β-Si₃N₄, silicon–aluminum defect pair (Si_{N}–Al_{Si}), charge +2, C1 symmetry, local vibrational mode: the 2nd highest of 3, mostly of atoms other than the defect's Al, in a phonon gap
functional: RPBE at r2SCAN's lattice
remark: its lab check passed, but had no case like this
harmonic wavenumber: 772 cm-1

alpha-Al2O3 (R-3c), Cl on O's site next to N on O's site, charge +2, atom: Al with 3 O at 1.73 to 1.77 Å, 1 N at 2.11 Å and 1 Cl at 2.14 Å, 2.1 Å from the defect
functional: DFT-r2SCAN
Bader charge of Al (ground state): 2.47 e
change in the Bader charge of Al (from the perfect crystal): -0.04 e

reaction Ti(CH3)2(Cp)* → Ti(CH3)2* + (Cp)* on Si-terminated C54-TiSi2(111)
functional: harmonic transition-state theory on optB88-vdW//rev-vdW-DF2
remark: the same calculation in rev-vdW-DF2 missed its lab check on barriers; the path may rise further; only an estimate, as no saddle converged
log10 of the forward rate constant in s⁻¹ (200 °C): 1.0
log10 of the forward rate constant in s⁻¹ (300 °C): 3.0
log10 of the forward rate constant in s⁻¹ (400 °C): 4.4

polar orthorhombic (Pca21) Hf0.5Zr0.5O2 with Si on 3.12% of the cation sites and uncompensated vacancies on 3.12% of the O sites, stress-free, one quasi-random Zr16Hf15SiO62 cell
functional: DFT-PBEsol
remark: not checked against measurements
lattice constant a: 5.241 Å
lattice constant b: 5.013 Å
lattice constant c: 5.059 Å

180° ferroelectric domain wall lying in the (101̄0) plane of wurtzite Ga₀.₉₅₄B₀.₀₄₆N, IDB*-type inversion domain wall (zigzag), one random occupation of a 216-site cell
functional: r2SCAN+rVV10
remark: not checked against measurements
wall energy: 335 mJ/m²
mean barrier for the wall to move one step, held flat: 563 mJ/m²

the gas-phase dissociative ionization e⁻ + TeH(vinyl) → TeH + C2H3⁺ + 2 e⁻
functional: CCSD(T)//ωB97X-D3(BJ)
remark: not checked against measurements
thermochemical threshold energy at 0 K: 11.18 eV

the Σ7 (111) twist grain boundary in fcc Rh
functional: LAK + Landauer transport
remark: the same calculation in r2SCAN missed its lab check
specific resistance: 0.258 fΩ m²
mean electron reflection probability: 36.6 %
Landauer conductance per area: 1.417 ×10¹⁵ S/m²

Sb_Sn defect in a free-standing 1T-SnS₂ monolayer
functional: dielectric-dependent range-separated hybrid r2SCAN
most stable charge with Fermi level in mid gap: 1 e
highest stable charge: 1 e
lowest stable charge: -1 e

SiO₂ with an amorphous structure, reaction Si-O + H2 → Si-H + H-O of one molecule with one Si-O bond, representative scissile bond of 1.63 Å, attacked Si center 4-fold coordinated by O, departing O 2-fold by Si with a bond angle of 142°
functional: PBE0-D3(BJ) on r2SCAN+rVV10 geometries
remark: not checked against measurements; a learned potential made the glass
energy of the molecule beside the bond before it reacts (relative to the free gas and the empty glass): -0.15 eV

MgO, fluorine–boron defect pair (F_{O}–B_{Mg}), lowest-energy structure taken separately for each charge
functional: DD-r2SCAN
remark: not checked against measurements
lowest principal value of the elastic dipole (positive if it expands the crystal) (charge +2, Fermi level at the valence band top): 2.1 eV
middle principal value of the elastic dipole (positive if it expands the crystal) (charge +2, Fermi level at the valence band top): 4.0 eV
highest principal value of the elastic dipole (positive if it expands the crystal) (charge +2, Fermi level at the valence band top): 9.8 eV

isolated K⁰–Ga⁰ atom pair, state: lowest found, energy reference: free atoms
functional: scalar-relativistic LDA
remark: not checked against measurements
interaction energy (0.5 Å apart): 1116.5 eV
interaction energy (0.6 Å apart): 596.0 eV
interaction energy (0.7 Å apart): 344.4 eV
interaction energy (0.8 Å apart): 214.4 eV
interaction energy (0.9 Å apart): 140.0 eV
interaction energy (1 Å apart): 93.25 eV

antiparallel bilayer of boron phosphide on MoS2 in AbA Ba stacking, stacking order: bottom → top, anions: uppercase, in-plane lattices: strained to match
functional: DFT (LDA)
remark: not checked against measurements
interlayer spacing between the facing atomic planes: 3.366 Å
electrostatic potential step (vacuum above minus below): 168.4 mV
interlayer shear mode of rigid layers: 12.3 cm-1
interlayer breathing mode of rigid layers: 52.7 cm-1